Simulation summary

## CsKCl2F2 (I4mm), Ba_Cs, 1/5 substitution
r2SCAN+D3(BJ)-ATM results
substitution energy: -4.00 eV

## Zn4S3Se (Pmc21), B substituting for Zn (site 2 of 4), 1 in 16
vdW-DF2 results
remark: doubtful: it includes the strain energy of another functional's geometry
substitution energy: 3.68 eV

## SrZn3Sb3 (R-3), Ga substituting for Sb, 1 in 12
DFT-HSE06 results
remark: doubtful: it includes the strain energy of another functional's geometry
substitution energy: 0.63 eV

## In4P2AsSb (Cm), Ge_As (site 2 of 2), 1/6 substitution
DFT (LDA) results
remark: doubtful: it includes the strain energy of another functional's geometry
substitution energy: 0.90 eV